Calculated properties

1. Y(MeCp)3 adsorbed on α-cristobalite SiO2(101) with 4.9 single silanols per nm², coverage 0.61 per nm², intact: r2SCAN+rVV10 deformation energy of the surface 0.31 eV, deformation energy of the adsorbate 0.19 eV, interaction energy of the deformed adsorbate and surface -1.99 eV, nonlocal dispersion term of the adsorption energy -0.62 eV
2. reaction As(OH)₃(g) + e⁻ → As(OH)₂(g) + OH⁻(g): B2GP-PLYP-D3(BJ)//ωB97X-D3(BJ) (remark: not checked against measurements) thermochemical threshold energy at 0 K 2.13 eV